compound  space group  functional  shortest distance from Ge to its first shell of neighbours [Å]  longest distance from Ge to its first shell of neighbours [Å]
ordered Sn$_{0.375}$Si$_{0.125}$Ge$_{0.5}$  Cm, #8  DFT-r2SCAN  2.473  2.658